Computed values

r2SCAN run on Ti-Cr-Co compound TiCrCo2 (space group P4/mmm), neutral cobalt-on-chromium antisite defect (CoCr), 32-atom cell, from the pure elements (remark: doubtful) finished: ΔE_f = 0.30 eV